DFT results

WCrO3 (space group R-3, No. 148) by r²SCAN+U => epitaxial strain on nickel (111) at the optimal symmetry-conserving lattice match 3.7 %, area of the smallest cell lattice-matched to nickel (111) to within 2% 141 Å², misfit strain ε on Ni(111) (optimal simple match with symmetry preserved) 3.7 %, misfit strain for the best simple lattice match to Ni(111) 3.7 %
ZnNiMn (space group P4/mmm, No. 123) by r²SCAN => enthalpy of formation -0.20 eV per atom
GaNi2Co3Mn2 (space group P4mm, No. 99) by r²SCAN => calculated density 8.33 g/cc, formation energy ΔEcp relative to the most competing phases 61 meV atom⁻¹, E_coh 4.29 eV per atom, DOS(EF) 0.47 per eV per atom
Mn4AsCl5 (space group I41/amd, No. 141) by r²SCAN+U => net spin moment 0.00 μ_B/atom